First-principles data

Zr2Ti2CN3 (R-3m, no. 166), substitutional H impurity at the N site (HN) (next to 3 Ti and 3 Zr), 1 in every 12 substituted by SevenNet-0 (machine-learned potential) => ΔE_sub 2.3 eV
Cu2FeSnS4 (Fmm2), Ga substituting for Sn, 1 in 4 by r²SCAN (remark: doubtful: it includes the strain energy of another functional's geometry) => ΔE_sub -1.0 eV
YScPt2Bi2 (P-4m2), Sn substituting for Bi (site 2 of 2), 1 in 8 by r²SCAN => ΔE_sub -0.4 eV
Ti2HfCN2 (P3m1, no. 156), substitutional Zr impurity at the Hf site (ZrHf), 1 in every 4 substituted by PET-OMat-S (machine-learned potential) => ΔE_sub 0.2 eV
Al2PAs (P3m1), Sn substituting for Al (next to 3 As and 1 P), 1 in 18 by PBEsol => ΔE_sub 1.7 eV
LiAg (R-3m, no. 166), substitutional In impurity at the Li site (InLi), 1 in every 16 substituted by PET-OMat-S (machine-learned potential) => ΔE_sub -0.1 eV
In5P3As2 (Cm), Sb substituting for As (site 2 of 2), 1 in 6 by PBE (remark: doubtful: it includes the strain energy of another functional's geometry) => ΔE_sub 0.5 eV
γ-Ge3N4 (Fd-3m, no. 227), substitutional Sb impurity at the Ge site (SbGe) (4-fold site), 1 in every 12 substituted by PBEsol (remark: doubtful: it includes the strain energy of another functional's geometry) => ΔE_sub 2.7 eV